| formula | space group | case | functional | Al Bader charge averaged over 2 atoms located 3.5 Å from the center of the defect [e] | Bader effective charge of an individual N atom at a distance of 3.6 Å from the defect center [e] | Al Bader charge averaged over 4 atoms located 4.1 Å from the center of the defect [e] | Bader effective charge of an individual Al atom at a distance of 4.2 Å from the defect center [e] | Bader effective charge of an individual Al atom at a distance of 4.7 Å from the defect center [e] | Bader effective charge of an individual Al atom at a distance of 5.1 Å from the defect center [e] |
|---|---|---|---|---|---|---|---|---|---|
| wurtzite aluminium nitride | P63mc | yttrium-germanium pair (Y_Al–Ge_Al), charge +1 | r²SCAN | 2.41 | -2.28 | 2.42 | 2.41 | 2.42 | 2.41 |